Simulation summary

Formula, Symmetry, Case, Functional, Remark, Work function [eV], measured
InBi, -, "(100) thin film, thickness ≈ 12 Å, As substituted for the outermost Bi", PBEsol, -, 4.27, -
SrCu2Ge2, I4/mmm, "(100) surface plane, 6.3 Å thick", PBE, -, 3.96, -
hexagonal close-packed Ti, -, "(0001) surface plane, 6.9 Å thick", PBEsol, -, 4.54, "work function = 4.45 eV (hcp, (0001) face)"
vacancy-ordered double perovskite Rb2WCl6, -, "(111) surface plane, 11.4 Å thick", PBE, -, 3.74, -
PtGa4, Ccce, "(110) surface plane, 5.0 Å thick", rev-vdW-DF2, -, 4.54, -
HfZr2TaS8, -, "neutral Vac_S (site 2 of 4) in a sheet, cell size N_atoms = 24", r2SCAN, -, 5.13, -
CoNiSi4, P4/mmm, "(101) surface plane, 9.2 Å thick", PBEsol, -, 5.07, -
TaN, -, "(11-20) film, about 7 Å thick, with V for the outermost Ta", LDA, doubtful, 4.39, -
AgAl, P-6m2, "(11-20) surface plane, 8.8 Å thick", PBEsol, -, 4.16, -
AuAg3, -, "(0001) thin film, with a thickness of about 9 Å", WC, -, 4.72, -
FeB-type HfSi, -, "(100) surface plane, 10.4 Å thick", PBE, -, 2.80, -
CdI2-type FeI2, -, "ultrathin sheet, N = 4 layers", r2SCAN, not the ground state, 4.99, -
TeS3, Im-3m, "(111) surface plane, 4.8 Å thick", PBE, -, 5.87, -
ordered Hf0.5Zr0.5SeTe, P2/m, "ultrathin sheet, layer number N = 1", rVV10, -, 5.07, -
TiMo, -, "(010) thin film, ~9 Å thick ({110} of the parent cubic lattice), outermost Ti replaced by Cu", LDA, -, 4.56, -
α-Zr, -, "(0001) surface plane, 12.8 Å thick", PBE, -, 4.20, "Zr (hcp, P63/mmc): work function = 4.1 eV (298.15 K)"
CaAl2Si2, -, "(11-20) thin film, thickness ≈ 8 Å, Y substituted for the outermost Ca", HSE06, doubtful: this k-mesh is coarse for a metal, 3.82, -
IrPtSi2, Pmc21, "(010) surface, 6.0 Å film", PBEsol, -, 3.85, -
ordered Hf0.5Zr0.5N, C2/m, "(010) surface plane, 6.5 Å thick", PBE, -, 3.27, -
LaIn3, Pm-3m, "(111) surface plane, 13.9 Å thick", PBE+D3(BJ), -, 3.57, -
ordered MnSi0.5Ge0.5, P2_1, "(100) surface plane, 13.7 Å thick", PBEsol, -, 4.36, -
B11 ZrAg, -, "(110) surface plane, 9.7 Å thick", rev-vdW-DF2, -, 4.37, -
zinc-blende NbN, F-43m, "(110) surface, 6.7 Å film", PBE, -, 4.17, NbN (phase not stated): work function = 3.92 eV
AgIn, P-6m2, "(11-20) surface plane, 7.9 Å thick", vdW-DF-cx, -, 3.95, -